Calculated properties

Compound, Space group, Theory, Direct absorption onset at α = 1 μm⁻¹ [eV], Calculated offset of the absorption onset above the band gap [eV], Direct absorption onset at α = 10 μm⁻¹ [eV], Direct-transition absorption coefficient α(589 nm) [per μm], η_max of an ideal 0.5 μm thick solar cell (direct transitions only) [%]
Lu2GeO5, C2/c, r2SCAN shifted to the HSE06 gap, 5.82, 0.27, 6.90, 0.00, 0.0
beryllium molybdenum fluoride BeMoF5, "C2/c, no. 15", r2SCAN+U shifted to the HSE06 gap, 4.88, 0.52, 4.93, 0.00, 0.0